Calculated properties

diffusion of the interstitial O along the coincidence interface of Si-terminated NiSi2(111) with Ti-terminated TiN(111) (matched at 7:12 surface cells, rotated by 10.9°, TiN strained by -2.8% and -2.8%) was studied in RPBE (remark: the same calculation in r2SCAN missed its lab check; an idealized interface), where its energy of the defect at the boundary minus that of the same defect in bulk NiSi2 equals -1.77 eV.